{"formula": "LiSc2Ga2 (100)", "sg": "#127", "case": "6.9 Å thick film", "xc": "rev-vdW-DF2", "remark": "doubtful: it includes the strain energy of another functional's geometry", "surface energy [J/m²]": 1.50}
{"formula": "AlPO4", "sg": "P21", "case": "(001) surface, 13.5 Å film", "xc": "LAK", "remark": "doubtful: it includes the strain energy of another functional's geometry", "surface energy [J/m²]": 1.05}
{"formula": "LiInTe2 (11-20)", "sg": "#156", "case": "4.5 Å thick film", "xc": "DFT-LDA", "remark": "doubtful: it includes the strain energy of another functional's geometry", "surface energy [J/m²]": 0.34}
{"formula": "hexagonal LaCl3 (0001)", "sg": "#176", "case": "4.4 Å thick film", "xc": "PW91", "remark": "doubtful: it includes the strain energy of another functional's geometry", "surface energy [J/m²]": 0.08}
{"formula": "HfVO4 (010)", "sg": "#65", "case": "6.7 Å thick film", "xc": "revPBE", "remark": "doubtful: it includes the strain energy of another functional's geometry", "surface energy [J/m²]": 0.32}
{"formula": "MgTe (10-10)", "sg": "#186", "case": "4.0 Å thick film", "xc": "DFT (PBE)", "surface energy [J/m²]": 0.26}
{"formula": "AuZr2", "sg": "I4/mmm", "case": "(001) surface, 11.4 Å film", "xc": "DFT (PBE)", "remark": "doubtful: it includes the strain energy of another functional's geometry", "surface energy [J/m²]": 2.15}
{"formula": "tetragonal rutile VO2 (100)", "case": "6.8 Å thick film", "xc": "DFT (PBE)", "remark": "doubtful: it includes the strain energy of another functional's geometry", "surface energy [J/m²]": 0.53}